First-principles data

r2SCAN gives Zr4C2AsS (P-6m2) a unscreened plasma energy of free electrons of 3.67 eV, a least unscreened plasma energy over polarisations of 2.05 eV, a lowest plasmon of 19.68 eV, a sunlight absorbed by an opaque piece of 50 %, a daylight through a 10 nm film of 37 % and a width of hyperbolic range of 0.00 eV. r2SCAN predicts that Sr2Ni3P3 (Immm) has a unscreened plasma energy of free electrons of 3.08 eV, a least unscreened plasma energy over polarisations of 2.00 eV, a lowest plasmon of 15.82 eV, a sunlight absorbed by an opaque piece of 51 %, a daylight through a 10 nm film of 36 % and a width of hyperbolic range of 0.00 eV. r²SCAN+rVV10 predicts that Ag2AuSiSe4 (I-42m) has a unscreened plasma energy of free electrons of 2.18 eV, a least unscreened plasma energy over polarisations of 1.85 eV, a lowest plasmon of 1.36 eV, a width of clear window above plasmon of 0.00 eV, a sunlight absorbed by an opaque piece of 72 % and a daylight through a 10 nm film of 63 %. r2SCAN gives Y4Au3Zn (Pmm2) a unscreened plasma energy of free electrons of 2.95 eV, a least unscreened plasma energy over polarisations of 2.37 eV, a lowest plasmon of 12.74 eV, a plasmonic quality −ε1/ε2 at 633 nm of 0.68, a sunlight absorbed by an opaque piece of 38 % and a daylight through a 10 nm film of 38 %. r2SCAN predicts that Pa2OsSi2 (Immm) has a unscreened plasma energy of free electrons of 3.91 eV, a least unscreened plasma energy over polarisations of 2.97 eV, a lowest plasmon of 17.63 eV, a plasmonic quality −ε1/ε2 at 633 nm of 0.17, a sunlight absorbed by an opaque piece of 38 % and a daylight through a 10 nm film of 21 %. r2SCAN predicts that Ni3Cu2Al2 (C2/m) has a unscreened plasma energy of free electrons of 5.48 eV, a least unscreened plasma energy over polarisations of 4.71 eV, a lowest plasmon of 18.17 eV, a plasmonic quality −ε1/ε2 at 633 nm of 0.62, a sunlight absorbed by an opaque piece of 34 % and a daylight through a 10 nm film of 30 %. r2SCAN predicts that Sc2MgGa2 (P4/mbm) has a unscreened plasma energy of free electrons of 3.49 eV, a least unscreened plasma energy over polarisations of 3.06 eV, a lowest plasmon of 13.91 eV, a plasmonic quality −ε1/ε2 at 633 nm of 0.33, a sunlight absorbed by an opaque piece of 42 % and a daylight through a 10 nm film of 34 %. r2SCAN gives ScHf2Zr5 (I4/mmm) a unscreened plasma energy of free electrons of 5.10 eV, a least unscreened plasma energy over polarisations of 5.00 eV, a lowest plasmon of 8.07 eV, a plasmonic quality −ε1/ε2 at 633 nm of 0.34, a sunlight absorbed by an opaque piece of 37 % and a daylight through a 10 nm film of 28 %. r2SCAN predicts that HfTi2Rh (P4/mmm) has a unscreened plasma energy of free electrons of 3.83 eV, a least unscreened plasma energy over polarisations of 3.41 eV, a lowest plasmon of 9.73 eV, a plasmonic quality −ε1/ε2 at 633 nm of 0.20, a sunlight absorbed by an opaque piece of 39 % and a daylight through a 10 nm film of 22 %. r²SCAN+rVV10 predicts that K2RhBr2Cl4 (I4/mmm) has a unscreened plasma energy of free electrons of 1.46 eV, a least unscreened plasma energy over polarisations of 1.32 eV, a lowest plasmon of 0.76 eV, a width of clear window above plasmon of 1.60 eV, a sunlight absorbed by an opaque piece of 85 % and a daylight through a 10 nm film of 89 %. r2SCAN predicts that ErHg3 (P6_3/mmc) has a unscreened plasma energy of free electrons of 5.52 eV, a least unscreened plasma energy over polarisations of 5.40 eV, a lowest plasmon of 9.39 eV, a plasmonic quality −ε1/ε2 at 633 nm of 1.1, a sunlight absorbed by an opaque piece of 27 % and a daylight through a 10 nm film of 30 %. r2SCAN predicts that La3Ni8Zn (R3m) has a unscreened plasma energy of free electrons of 2.07 eV, a least unscreened plasma energy over polarisations of 1.53 eV, a lowest plasmon of 12.82 eV, a sunlight absorbed by an opaque piece of 41 %, a daylight through a 10 nm film of 20 % and a width of hyperbolic range of 0.00 eV.